First-principles data

* La$_{4}$H$_{3}$FCl$_{8}$ (Imm2): r2SCAN+D3(BJ) alloy formation enthalpy from the P63/mmc parent compounds LaHCl$_{2}$ and LaFCl$_{2}$ 2.892 meV atom⁻¹
* La$_{4}$HF$_{3}$Cl$_{8}$ (Imm2): r2SCAN+D3(BJ) alloy formation enthalpy from the P63/mmc parent compounds LaHCl$_{2}$ and LaFCl$_{2}$ 2.318 meV atom⁻¹